Calculated properties

rhombohedral LaAlO3 in R-3c; r2SCAN+rVV10; magnetic moment: 0.0 μ_B/atom
cubic YB6 in Pm-3m, no. 221; PBE; magnetic moment: 0.0 μ_B/atom
tetragonal KPt2Si2 in I4/mmm, no. 139; PBE; magnetic moment: 0.0 μ_B/atom
tetragonal BaCo2Si2 in I4/mmm, no. 139; PBE; magnetic moment: 0.0 μ_B/atom